Computed values

Task: estimate the r2SCAN meta-GGA result for Fe3GaAl2 (space group P4/mmm) (remark: doubtful: it relaxed to a cell whose proportions differ from the given one's by over 8%).
Answer: volume per atom 12.6 Å³/atom

Task: estimate the SevenNet-l3i5 (machine-learned potential) result for L21 CrCo$_{2}$In (at the lattice parameters of TiCo$_{2}$In).
Answer: lowest optical phonon frequency at Γ (imaginary shown as negative) -35.58 cm-1

Task: estimate the r2SCAN meta-GGA result for BaAuGaSn2 (space group I4mm).
Answer: resistivity ρ at 300 K 20.0 μΩ cm

Task: estimate the r2SCAN meta-GGA result for Al2C3 (space group C2/m) (on the lattice of Mg2C3).
Answer: mean nearest-neighbor separation 1.690 Å and average distance from the Al site to its 6 nearest neighbors 2.369 Å

Task: estimate the MS-B86bl result for PtSn$_{2}$ (space group Pnnm, #58).
Answer: density of states within about 0.2 eV of the Fermi energy 0.467 states/eV per atom

Task: estimate the DFT (PBEsol) result for LaCo$_{2}$SnSi (space group I4mm, #107).
Answer: density of states within about 0.2 eV of the Fermi energy 0.769 states/eV per atom, Hill-averaged shear modulus G$_{H}$ 58.92 GPa, aggregate Young's modulus Y (VRH) 150.8 GPa, C$_{11}$ 191.0 GPa, C$_{12}$ 78.60 GPa and C$_{13}$ 91.62 GPa

Q: What does r2SCAN meta-GGA give for In$_{6}$AsP$_{2}$Sb$_{3}$ (space group C2/m, #12)?
A: The calculated band gap is 0.00 eV.

Q: What does HSEsol give for Co$_{2}$AgAl$_{2}$ (space group C2/m, #12) (remark: doubtful)?
A: The volume per atom is 13.8 Å³/atom.